Simulation summary

Calculations on a neutral V_S center (2-fold site) in monoclinic Sb2S2Se [C2/m, No. 12] (30-atom simulation cell, with respect to the elemental phases) with rev-vdW-DF2 (remark: doubtful: it includes the strain energy of another functional's geometry) yield a formation energy of 1.6 eV.
Calculations on the (100) surface of CeOsSi3 [I4mm] (12.5 Å film) with mBEEF yield a density of states within about 0.2 eV of the Fermi energy of 0.852 states/eV per atom.
Calculations on a (11-20) thin film of Al5NiCo2Ru2 (around 8 Å in thickness, indices relative to the ordered structure's axes, outermost Al exchanged for Cu) with HISS yield a density of states within about 0.2 eV of the Fermi energy of 0.231 states/eV per atom, a spin polarization around the Fermi energy of 16.33 % and a largest local spin magnetic moment μ_spin of 1.926 μ_B.
With MACE-MPA-0 (machine-learned potential), we obtain for a neutral V_Ni center in trigonal In2CuNiPd [P3m1, No. 156] (30-atom simulation cell, with respect to the elemental phases) a formation energy of 0.1 eV.
With hybrid DFT (HSE06), we obtain for the (010) face of orthorhombic Rh5RuY6 [Cmmm, No. 65] (14.3 Å slab) a density of states within about 0.2 eV of the Fermi energy of 0.432 states/eV per atom.
Calculations on a neutral V_O center (site 1 of 2) in monoclinic Ba6NO3F2 [C2/m, No. 12] (36-atom simulation cell, with respect to the elemental phases) with SevenNet-l3i5 (machine-learned potential) yield a formation energy of 6.1 eV.
Calculations on an As_Si center (5-fold site) in orthorhombic FeLaSi2 [Cmcm, No. 63] (1 out of 16) with DFT (r2SCAN) yield a density of states within about 0.4 eV of the Fermi energy of 0.524 states/eV per atom.
With DFT (r2SCAN), we obtain for orthorhombic Pt2RuZr6Si6 [Immm, No. 71] a mass per unit volume of 7.926 g/cm3, an average nearest-neighbor distance of 2.555 angstrom, a cell parameter a of 5.346 angstrom, a cell length b of 8.278 angstrom, a cell length c of 11.43 angstrom and a mean nearest-neighbour (NN) distance of ruthenium for a coordination number of 4 of 2.396 angstrom.
Calculations on the (10-11) face of rhombohedral Sr2P [R-3m, No. 166] (11.2 Å slab) with r²SCAN+SOC yield a computed electronic band gap of 0.0 eV.
Calculations on a two-dimensional crystal of monoclinic TiSTe [P2/m, No. 10] (2-layer-thick film) with rVV10 yield an energy of cleavage of 0.5 J/m^2.
With hybrid DFT (HSE06), we obtain for tetragonal Ag2Mg6Ba [P4/mmm, No. 123] (remark: doubtful: it includes the strain energy of another functional's geometry) a formation enthalpy of -0.1 eV/atom.
With r²SCAN+SOC, we obtain for Heusler AlPd2Sc [Fm-3m, No. 225] a density of states within about 0.4 eV of the Fermi energy of 0.478 states/eV per atom.
With vdW-DF, we obtain for the (100) face of tetragonal ZnNiBaAs2 [I-4m2, No. 119] (6.1 Å slab) a work function of 3.5 eV.
Calculations on an Y_Nb center in cubic Nb3Te [Pm-3n, No. 223] (1 out of 24) with DFT (r2SCAN) yield a density of states within about 0.4 eV of the Fermi energy of 0.491 states/eV per atom.
Calculations on a neutral V_Nb center (site 6 of 8) in monoclinic Nb4AsP3 [Pm, No. 6] (32-atom simulation cell, with respect to the elemental phases) with PET-OMat-S+D3(BJ) (machine-learned potential) yield a formation energy of 4.1 eV.
With hybrid DFT (HSE06), we obtain for a neutral Sc vacancy (site 2 of 2) in Sc2InN3 [C2/c] (36-atom cell, from the pure elements) (remark: doubtful: it includes the strain energy of another functional's geometry) a formation energy of 11.2 eV.
With HSE06+D3(BJ), we obtain for 1T-HfS2 [P-3m1] a computed width of the largest electronic gap close to E_F of 1.579 eV and a computed occupied-unoccupied gap of 1.579 eV. Measurements on it find a band gap of 1.96 eV (indirect).
With r²SCAN+SOC, we obtain for tetragonal Pt7CaSb2P2 [I4/mmm, No. 139] a density of states within about 0.4 eV of the Fermi energy of 0.351 states/eV per atom.
With DFT (r2SCAN), we obtain for the (11-20) face of hexagonal AlAgZr [P63/mmc, No. 194] (6.8 Å slab) an E_surf of 1.6 J/m^2.
With HLE16, we obtain for Sn2Si3C2Ge3 [C2] a computed width of the largest electronic gap close to E_F of 0.521 eV and a computed occupied-unoccupied gap of 0.521 eV.
Calculations on a neutral V_Ca center in tetragonal MgCaRb2Sb2 [P-4m2, No. 115] (24 atoms per supercell) with DFT (PBEsol) (remark: doubtful: the moment doesn't fit the electron count, so bands are partly filled on this k-mesh) yield a net μ_spin per cell of 1.038 μ_B and a largest local spin magnetic moment μ_spin of 0.134 μ_B.
With hybrid DFT (HSE06), we obtain for a Br_Te center (site 4 of 4) in a sheet of TiZrSe2Te2 (1 out of 12) (remark: doubtful) a density of states within about 0.4 eV of the Fermi energy of 0.298 states/eV per atom.
With PBEsol+DMFT, we obtain for the (110) face of tetragonal Ga5CuCo4 [P4/mmm, No. 123] (6.0 Å slab) a max. long-lived d moment (PM state) of 0.497 μ_B, a largest instantaneous d-electron local moment of 1.494 μ_B and a m*/m_band of 1.742.
Calculations on Ta2Nb2Se3S3 [Pm] with LAK yield a density of states within about 0.4 eV of the Fermi energy of 0.416 states/eV per atom.
Calculations on a Sn_Bi center (next to 2 S and 4 Te) in a sheet of Bi2Sb4S4Te5 (1 out of 4) with DFT (PBEsol) (remark: doubtful) yield a net μ_spin per cell of 0.214 μ_B and a largest local spin magnetic moment μ_spin of 0.030 μ_B.
Calculations on orthorhombic K2CsBr3 [Immm, No. 71] with hybrid DFT (HSE06) yield an electron effective mass of 0.39 m0.
With HISS, we obtain for a neutral V_S center (next to 3 Zr) in a sheet of TiZr3S8 (36 atoms per supercell) (remark: doubtful: a hybrid seldom loses a moment, so this one has probably kept a false state from its start) a computed width of the largest electronic gap close to E_F of 1.564 eV, a computed occupied-unoccupied gap of 1.564 eV, a net μ_spin per cell of 0.000 μ_B and a largest local spin magnetic moment μ_spin of 0.827 μ_B.
Calculations on the (10-10) surface of Zr3C2N [P-3m1] (11.4 Å film) with SCAN+rVV10 yield a work function of 4.2 eV.
Calculations on the (110) face of tetragonal W5As4 [I4/m, No. 87] (6.8 Å slab) with r²SCAN+SOC (remark: doubtful: it includes the strain energy of another functional's geometry) yield an E_surf of 1.2 J/m^2.
Calculations on La3PdAl3Si2 [P31m] with r²SCAN+SOC yield a density of states within about 0.4 eV of the Fermi energy of 0.461 states/eV per atom.
With DFT (r2SCAN), we obtain for monoclinic Al5Cu2Ru2Ni [Cm, No. 8] a mean nearest-neighbour (NN) distance of ruthenium for a coordination number of 10 of 2.581 angstrom.
With HISS, we obtain for the (11-20) surface of Hg2Zn3Se2Te3 [R3m] (4.3 Å film) a computed electronic band gap of 2.8 eV.